TaCuAg$_{2}$Te$_{4}$ in P-42m / r2SCAN meta-GGA / magnetic moment: 0.00 μ_B/atom